crystal	symmetry	case	method	vacuum work function [eV]
rhombohedral TaMo6(11-20) surface	R-3	thickness t = 5.9 Å	r²SCAN+SOC	4.2
hexagonal CsSnBi(10-10) surface	P63mc	thickness t = 7.9 Å	DFT (PBEsol)	3.2
hexagonal Ti3Co2Au3(10-10) surface	P-62m	thickness t = 17.6 Å	DFT (PBEsol)	4.1
SrCuGe	P63/mmc	(11-20) surface, 4.1 Å film	hybrid DFT (HSE06)	3.2